HSE06-D3(BJ)//r²SCAN+rVV10 predicts that the etch step (*O)2Si(OH)2 + H2O(g) + H2O(g) → (*O)Si(OH)3 + *OH + H2O(g) (H2O breaking the Si-O back bond, with a second H2O as the proton's relay; once the site has reacted with 1 H2O) on α-cristobalite SiO2(101) with 4.9 NH2 per 100 Å² (A_cell = 1.63 nm²) (remark: the surface is metastable, as it has a lower form) has a vacuum-referenced energy of the slab's lowest unoccupied state after reaction and desorption of any volatile product of -0.94 eV.